Simulation summary

| compound | symmetry | case | functional | remark | result |
|---|---|---|---|---|---|
| hexagonal zinc metatitanate | - | element: O | r²SCAN, with a core hole | - | mean O 1s binding energy with a core hole 527.92 eV; range of the O 1s binding energies over the sites 0.00 eV |
| (110) HgAg2GeTeS3 surface | Cm, #8 | - | r²SCAN+rVV10 | about 0.7 eV more on a face of like energy | semilocal electron affinity 4.94 eV; semilocal ionisation energy 5.17 eV |
| Zn5Hf3 | Cmcm, #63 | - | DFT (r2SCAN) | - | formation energy -0.24 eV/atom |
| Mg2SrO3 | Immm, #71 | - | DFT (r2SCAN) | - | bulk modulus 123 GPa |